First-principles data

A Zn atom (bonded to 4 O; 3.65 Å from the defect) at an O vacancy holding one H (charge +1; as H on metal; the missing O was bonded to 1 In and 2 Zn; nearest metals Zn at 1.8 Å, In at 2.1 Å, Zn at 2.4 Å, Zn at 3.4 Å and Zn at 3.5 Å) in non-crystalline In-Zn oxide of metal composition In:Zn = 1:1 was studied in HSE06 on r²SCAN geometries (remark: such values missed their lab check; a learned potential made the glass; the structure isn't a minimum in HSE06), where its quadrupole coupling C_Q of ⁶⁷Zn equals -27.4 MHz.
An O atom (bonded to 1 In, 1 Ga and 1 Zn; 3.88 Å from the defect) at an O vacancy holding one H (charge +1; as H on metal; the missing O was bonded to 1 In and 2 Zn; nearest metals Zn at 1.8 Å, In at 2.0 Å, Zn at 2.6 Å, Zn at 3.4 Å and Zn at 3.4 Å) in amorphous In-Ga-Zn-O (In:Ga:Zn = 2:1:3) was studied in r²SCAN (remark: not checked against measurements; a learned potential made the glass; without the cell's charged background, about 0.2 eV higher per unit of positive charge; with the core hole its sign may differ), where its initial-state O 1s binding-energy shift (relative to its element's mean in the defect-free film) equals -0.01 eV and its initial-state O 1s binding-energy shift (relative to the same atom without the defect) equals 0.03 eV.